Simulation summary

With r2SCAN+rVV10 shifted to the HSE06 gap, we obtain for CsLuMgSe3 (space group #63) a refractive index n (λ → ∞) of 2.20, a high-frequency dielectric constant of 4.85, a 589 nm refractive index of 2.31, a Δn (long-wavelength limit) of 0.085, a 589 nm birefringence of 0.115 and an Abbe number of 15.

With r2SCAN shifted to the HSE06 gap, we obtain for ordered Hg0.5Cd0.5GeO3 (space group #15) a refractive index n (λ → ∞) of 1.89, a high-frequency dielectric constant of 3.59, a 589 nm refractive index of 1.94, a Δn (long-wavelength limit) of 0.106, a 589 nm birefringence of 0.112 and an Abbe number of 29.

Calculations on RbBa2Nb3O10 (space group #123) with r2SCAN shifted to the HSE06 gap yield a refractive index n (λ → ∞) of 2.06, a high-frequency dielectric constant of 4.25, a 589 nm refractive index of 2.12, a Δn (long-wavelength limit) of 0.023, a 589 nm birefringence of 0.012 and an Abbe number of 24.

Calculations on C6H16Cl2N2O3 (space group #4) with r2SCAN+rVV10 shifted to the HSE06 gap yield a refractive index n (λ → ∞) of 1.56, a high-frequency dielectric constant of 2.44, a 589 nm refractive index of 1.57, a Δn (long-wavelength limit) of 0.050, a 589 nm birefringence of 0.052 and an Abbe number of 62.

With r2SCAN+rVV10 shifted to the HSE06 gap, we obtain for KYPo2 (space group #166) a refractive index n (λ → ∞) of 2.67, a high-frequency dielectric constant of 7.13, a 589 nm refractive index of 3.16, a Δn (long-wavelength limit) of 0.205, a 589 nm birefringence of 0.488 and an energy at which direct absorption first reaches 1 per micrometre of 2.48 eV.

Calculations on ZnBeSe2 (space group Cm) with r2SCAN shifted to the HSE06 gap yield a refractive index n (λ → ∞) of 2.40, a high-frequency dielectric constant of 5.77, a 589 nm refractive index of 2.51, a Δn (long-wavelength limit) of 0.039, a 589 nm birefringence of 0.045 and an Abbe number of 19.

Calculations on Ba2BeSb2 (space group #72) with r2SCAN+rVV10 shifted to the HSE06 gap yield a refractive index n (λ → ∞) of 3.16, a high-frequency dielectric constant of 9.96, a 589 nm refractive index of 3.69, a Δn (long-wavelength limit) of 0.281, a 589 nm birefringence of 0.098 and an energy at which direct absorption first reaches 1 per micrometre of 1.06 eV.

Calculations on Cs3TaS4 (space group #62) with r2SCAN+rVV10 shifted to the HSE06 gap yield a refractive index n (λ → ∞) of 1.99, a high-frequency dielectric constant of 3.96, a 589 nm refractive index of 2.07, a Δn (long-wavelength limit) of 0.012, a 589 nm birefringence of 0.014 and an Abbe number of 16.